* Nb10Se3O (Amm2): MACE-MPA-0 (machine-learned potential) (remark: doubtful: it includes the strain energy of another functional's geometry) ΔE_mix vs. I4/mmm Nb5O2 and I4/mmm Nb5Se2 47.19 meV per atom